{"compound": "Ca₂ScRh₄As₃(112) surface", "space_group": "P4̄m2", "system": "As-terminated, with Rh beneath", "method": "DFT-r2SCAN", "vacuum work function [eV]": 3.9}
{"compound": "SrZnAs₀.₇₃₃Sb₀.₂₆₇F", "space_group": "P4/nmm", "system": "random alloy", "method": "DFT-HSE06", "theoretical SOC-corrected band gap [eV]": 1.11, "theoretical bandgap bowing coefficient b [eV]": 0.13}
{"compound": "MgBeO₂", "space_group": "Pna2₁", "system": "V_O, Wyckoff position 4a (0.11, 0.15, 0.43)", "method": "r²SCAN with HSE06 band edges", "remark": "further charges may be stable", "(2+/+) CTL above the VBM [eV]": 3.25, "(2+/+) CTL below the CBM [eV]": 3.30, "(+/0) CTL above the VBM [eV]": 4.13, "(+/0) CTL below the CBM [eV]": 2.42}
{"compound": "BaCaCuGa", "space_group": "R3m", "method": "r²SCAN+rVV10", "layer strain upon isolation from the bulk [%]": 0.5, "interlayer spacing in the crystal [Å]": 7.73, "shortest interlayer contact distance d_min [Å]": 4.54}
{"compound": "Hf0.75Mo0.25O2", "space_group": "P21/c", "system": "random alloy", "method": "DFT-r2SCAN", "enthalpy of formation [eV per atom]": -3.3}
{"compound": "α-TeO2", "space_group": "P41212", "system": "N on O's site", "method": "r²SCAN with HSE06 band edges", "(3+/2+) CTL above the VBM [eV]": 1.05, "(3+/2+) CTL below the CBM [eV]": 3.11}
{"compound": "TaRuAs", "space_group": "F4̄3m", "system": "Si_As, under the most favorable growth conditions for the defect", "method": "r²SCAN with HSE06 band edges", "formation energy at the VBM for charge state 0 [eV]": 1.28, "formation energy at the VBM for charge state -1 [eV]": 1.29}
{"compound": "La₂Ni₃Ru(101̄1) surface", "space_group": "R3̄m", "system": "terminated by half a plane of Ni, with La beneath", "method": "DFT-r2SCAN", "mean tensile surface stress (τ11 + τ22)/2 [N/m]": 3.2}
{"compound": "anti-Ruddlesden-Popper Ca4Sb2O", "space_group": "I4/mmm", "system": "self-trapped hole", "method": "r²SCAN+rVV10", "remark": "no self-trapped carrier was found", "self-trapping energy EST [eV]": 0.00}
{"compound": "Y6GaTe5", "space_group": "C2/m", "system": "(10-1) surface, ending in Y over Y4GaTe5", "method": "r²SCAN+rVV10", "vacuum work function [eV]": 3.2}
{"compound": "Ca₂In(101) surface", "space_group": "Pnma", "system": "In-terminated, with Ca and Ca beneath", "method": "DFT-r2SCAN", "mean tensile surface stress (τ11 + τ22)/2 [N/m]": 0.2}
{"compound": "CaLaPS(101̄7) surface", "space_group": "R3m", "system": "terminated by half a plane of Ca, with P beneath, from the bulk band edges", "method": "DFT-HSE06", "ionization potential [eV]": 4.1}